Computed values

| compound | case | theory | remark | core-level Cu 2p3/2 binding energy (from the Fermi level, calibrated to one measured line) [eV] | core-level Cu 2p3/2 binding-energy shift (relative to the substrate's own line) [eV] |
|---|---|---|---|---|---|
| adsorbate-free Cu(111) | surface Cu atom (bonded to 9 Cu, and to 2 F of the adsorbate; 0.1 Å above the adsorbate-free surface's top heavy atom) beside reacted BrF3 (split into Br (on Cu) and 3 × F (on Cu)), coverage 1.14 per nm² | PBEsol ΔSCF on r2SCAN+rVV10 geometries | its lab check passed, but had no case like this; other products may be lower | 932.19 | -0.62 |